r2SCAN with HSE06 band edges predicts that La vacancy in LaNbO4 (I41/a) (remark: further charges may be stable) has a transition level above valence band (-2/-3) of 1.50 eV and a transition level below conduction band (-2/-3) of 4.27 eV.

DD-RSH-CAM gives a F substitutional on O in monoclinic ZrO2 (reduced coordinates (0.43, 0.17, 0.66), position 4e) (remark: further charges may be stable) a transition level above valence band (+1/0) of 5.82 eV and a transition level below conduction band (+1/0) of 0.46 eV.

HSE06 gives Cr on Cu's site in Y3CuGeSe7 (P63) a transition level above valence band (+2/+1) of 0.88 eV and a transition level below conduction band (+2/+1) of 1.18 eV.

PBE0 predicts that Ta on Hf's site in HfO2 (Pca21) (remark: some electrons of Ta_Hf(-3) may be the host's own) has a transition level above valence band (-1/-3) of 5.73 eV.